Calculated properties

## KCu2VO4 in I-42m
SOGGA11 results
me*: 1.14 m0

## Sn2SSeTe2 in C2
DFT-PBEsol results
me*: 0.11 m0

## Li2AgF3 in Immm
r²SCAN+SOC results
me*: 0.70 m0

## TiSi4C5 in I-4m2
DFT (r2SCAN) results
remark: doubtful
me*: 1.67 m0

## TiRhAs in F-43m
PBEsol+SOC results
me*: 0.59 m0

## MgCd4Se2Te3 in I-4m2
MS-B86bl results
me*: 0.10 m0

## NaLiZnSeS in Cm
hybrid DFT (HSE06) results
me*: 0.20 m0

## SrV2O6 in C2/m
WC results
remark: doubtful
me*: 1.98 m0

## YAuSTe in R-3m
HSE12 results
me*: 0.49 m0

## MgZrIrTl in F-43m
DFT (LDA) results
me*: 1.06 m0

## Ga4PAsSb2 in P-4m2
DFT (r2SCAN) results
me*: 0.04 m0

## In2Al2Sb3As in R3m
hybrid DFT (HSE06) results
me*: 0.06 m0